ErLiS2 in R-3m / r²SCAN / effective mass of electrons: 0.47 m₀
Gd11Y5O24 in C2 / r²SCAN / effective mass of electrons: 0.66 m₀
molybdenum tribromide in P63/mcm / r2SCAN+U+rVV10 / effective mass of electrons: 2.10 m₀
F8GeHg2 in C2/m / r²SCAN / effective mass of electrons: 0.43 m₀
BrCl3Ti in Pmn21 / r2SCAN+rVV10 / effective mass of electrons: 17.00 m₀
Li8Se6Th in R-3 / r²SCAN / effective mass of electrons: 1.30 m₀
C14H12CdN6O2S2 in P21/c / r2SCAN+rVV10 / effective mass of electrons: 7.70 m₀
cadmium hexacyanoruthenate(II) in P-31m / r²SCAN / effective mass of electrons: 0.85 m₀